With r²SCAN, we obtain for Ca3HfTa3N8 in R-3m, rhombohedral a unscreened plasma energy of free electrons of 3.16 eV, a least unscreened plasma energy over polarisations of 2.90 eV, a lowest plasmon of 1.13 eV, a width of clear window above plasmon of 0.03 eV, a sunlight absorbed by an opaque piece of 69 % and a daylight through a 10 nm film of 78 %.

With r²SCAN, we obtain for Mo3ReBe8 in P3m1, trigonal a mean interband ε2 from 800 to 2500 nm of 39.

Calculations on K2Cu2TiS4 in P4_2/mcm, tetragonal with r²SCAN yield a hole mass (in the ab plane) of 1.6 m_e and a hole mass (along c) of 2.2 m_e.

With HSE, we obtain for KAc2PaSe6 in R3 a calculated band gap of 2.9 eV.

Calculations on Li3MnTeO6 in C2, monoclinic with HSE yield a sizes of the largest moments within atomic spheres (Mn) of 3.32 μB.

Calculations on ordered AgSn0.5Ge0.5Se2 in Pmn2_1, orthorhombic with r²SCAN+rVV10 yield a field gradient Vzz (Ag) of 3.83 ×10²¹ V/m², a field gradient's asymmetry (Ag) of 0.98, a field gradient Vzz (Sn) of -9.77 ×10²¹ V/m², a field gradient's asymmetry (Sn) of 0.12, a field gradient Vzz (Ge) of 2.66 ×10²¹ V/m² and a field gradient's asymmetry (Ge) of 0.81.

Calculations on Tl4Sc3NpTe8 in R-3m with r²SCAN+rVV10 yield a mean Bader basin volume (Tl) of 31.5 Å³, a mean Bader basin volume (Sc) of 12.3 Å³, a mean Bader basin volume (Np) of 23.2 Å³ and a mean Bader basin volume (Te) of 41.3 Å³.

With r²SCAN, we obtain for RbMn(CN)3 in P2_1/c, monoclinic an electrons per atom (filled shells, N 2p) of 3.8 and a band centre from the valence band top (filled shells, N 2p) of -4.75 eV.

With r²SCAN, we obtain for ordered Hf0.5Zr0.5W2 in F-43m, cubic a mean Bader charge (Hf) of 1.53 e, a mean Bader charge (Zr) of 1.55 e and a mean Bader charge (W) of -0.77 e.

Calculations on alpha-Ba2P2O7 with r²SCAN yield a distance to the next valence band of 0.00 eV.

With r²SCAN+rVV10, we obtain for Mg2CdBr6·12H2O in R-3, rhombohedral a hole mass (in the ab plane) of 23 m_e and a hole mass (along c) of 19 m_e.

With HSE, we obtain for CaPdAsO6 in P312 a calculated band gap of 0.0 eV.